First-principles data

With rev-vdW-DF2, we obtain for Co_4 cluster on the clean m-ZrO$_2$($\bar{1}$11) surface (not reacted with the substrate) (remark: the same calculation in r2SCAN+rVV10 missed its lab check) an energy difference between heaped or upright and flat-lying structures (former minus latter) of -0.30 eV.

Calculations on W5 cluster adsorbed on clean NiAl(110) (not reacted with the substrate) with r2SCAN+rVV10 (remark: this method missed its lab check; rests on an intact structure that is metastable against reacting with the surface) yield an energy difference between heaped or upright and flat-lying structures (former minus latter) of -0.44 eV.

Calculations on Fe ad-cluster of 4 atoms on a freestanding MoS$_2$ sheet one layer thick, lacking one in 16 of its top S atoms (not reacted with the substrate) with GGA-PBEsol (remark: the same calculation in r2SCAN+rVV10 missed its lab check; rests on an intact structure that is metastable against reacting with the surface; the flat form isn't level) yield an energy difference between heaped or upright and flat-lying structures (former minus latter) of -0.46 eV.

With rev-vdW-DF2, we obtain for Bi_2 on hydroxylated monoclinic HfO$_2$($\bar{1}$11) (2.3 terminal, 2.3 bridging OH per nm²) (not reacted with the substrate) (remark: the same calculation in r2SCAN+rVV10 missed its lab check) an energy difference between heaped or upright and flat-lying structures (former minus latter) of 0.39 eV.

With RPBE, we obtain for Mn3 cluster on Ag(111) (not reacted with the substrate) (remark: the same calculation in r2SCAN+rVV10 missed its lab check) an energy difference between heaped or upright and flat-lying structures (former minus latter) of 0.81 eV.

Calculations on Bi3 cluster adsorbed on clean ZrN(100) (not reacted with the substrate) with RPBE (remark: the same calculation in r2SCAN+rVV10 missed its lab check; the program warned about an electronic state) yield an energy difference between heaped or upright and flat-lying structures (former minus latter) of 1.04 eV.

Calculations on the Co_6 cluster on the clean wurtzite ZnO(10$\bar{1}$0) surface (not reacted with the substrate) with r2SCAN+rVV10 (remark: this method missed its lab check; a larger cell may hold a lower, longer shape; rests on an intact structure that is metastable against reacting with the surface; the flat form isn't level) yield an energy difference between heaped or upright and flat-lying structures (former minus latter) of 0.11 eV.

Calculations on a 6-atom W cluster on bare α-MoO3(010) (unreacted with the surface) with GGA-PBEsol (remark: the same calculation in r2SCAN+rVV10 missed its lab check; may include a change of the surface itself; an atom lies within the surface; rests on an intact structure that is metastable against reacting with the surface; the flat form may be barely stable, or a saddle; the flat form isn't level) yield an energy difference between heaped or upright and flat-lying structures (former minus latter) of -1.66 eV.

With r2SCAN+rVV10, we obtain for Mn6 cluster on Ir(111) (not reacted with the substrate) (remark: this method missed its lab check; the heaped form may be barely stable, or a saddle) an energy difference between heaped or upright and flat-lying structures (former minus latter) of 1.56 eV.

With GGA-PBEsol, we obtain for Mn_5 cluster supported on a MoSe$_2$ monolayer (not reacted with the substrate) (remark: the same calculation in r2SCAN+rVV10 missed its lab check; rests on an intact structure that is metastable against reacting with the surface; its magnetic state differs between methods) an energy difference between heaped or upright and flat-lying structures (former minus latter) of -1.07 eV.

Calculations on a 4-atom Al cluster on bare C54-TiSi2(001) (unreacted with the surface) with r2SCAN+rVV10 (remark: this method missed its lab check; the thin slab distorts; the surface is metastable, as it has a lower form) yield an energy difference between heaped or upright and flat-lying structures (former minus latter) of 1.35 eV.

Calculations on a 4-atom Ag cluster on Rh(111) (unreacted with the surface) with GGA-PBEsol (remark: the same calculation in r2SCAN+rVV10 missed its lab check) yield an energy difference between heaped or upright and flat-lying structures (former minus latter) of 0.80 eV.

Calculations on Bi_4 cluster on the bare buckled-dimer Ge(100) surface in its p(2×2) cell (not reacted with the substrate) with GGA-PBEsol (remark: the same calculation in r2SCAN+rVV10 missed its lab check) yield an energy difference between heaped or upright and flat-lying structures (former minus latter) of 0.30 eV.

With RPBE, we obtain for Al6 cluster adsorbed on clean RuO$_2$(110) (not reacted with the substrate) (remark: the same calculation in r2SCAN+rVV10 missed its lab check; a larger cell may hold a lower, longer shape; rests on an intact structure that is metastable against reacting with the surface; the slab's magnetism may be an artefact) an energy difference between heaped or upright and flat-lying structures (former minus latter) of 0.65 eV.

Calculations on a supported Nb_2 cluster on the θ-TaN(0001) surface with a complete NH layer in the next N positions (not reacted with the substrate) with r2SCAN+rVV10 (remark: this method missed its lab check; rests on an intact structure that is metastable against reacting with the surface; the program warned about an electronic state; the slab's magnetism may be an artefact; an idealized termination) yield an energy difference between heaped or upright and flat-lying structures (former minus latter) of 2.19 eV.

Calculations on a 2-atom Mg cluster on bare GaAs(110) (unreacted with the surface) with r2SCAN+rVV10 (remark: this method missed its lab check) yield an energy difference between heaped or upright and flat-lying structures (former minus latter) of 0.84 eV.